Simulation summary

amorphous HfO2 with 6.7 F per nm², MoO2Cl2 adsorbed on a full inhibitor layer of (dimethylamino)trimethylsilane (bound by SiMe3(NMe2) + F* → C2H6N* + SiC3H9F; 2.5 per nm²), less one molecule per cell,, 1.19 nm² cell; transition-state theory on r²SCAN+rVV10 (remark: not checked against measurements; one patch of a glass that a learned potential made; the slab has a lower form; with estimated vibrations); Arrhenius activation energy of molecular desorption (400 °C) 1.34 eV; log10 of the prefactor of molecular desorption in s⁻¹ (400 °C) 18.1; log10 of the rate constant of molecular desorption in s⁻¹ (250 °C) 5.1; log10 of the rate constant of molecular desorption in s⁻¹ (400 °C) 8.0; log10 of the rate constant of molecular desorption in s⁻¹ (550 °C) 9.9